Within optB88-vdW//r2SCAN+rVV10, tetrakis(dimethylamido)zirconium adsorbed on a full inhibitor layer of (dimethylamino)trimethylsilane (bound by SiMe3(NMe2) + H* → SiC3H9* + C2H7N; 2.8 per nm²), less one molecule per cell, on amorphous SiO2 with 4.1 OH per nm² (1.45 nm² cell) (remark: not checked against measurements; one patch of a glass that a learned potential made; the slab has a lower form) is found to have an adsorption energy for molecular (undissociated) adsorption, negative if favourable of -1.04 eV.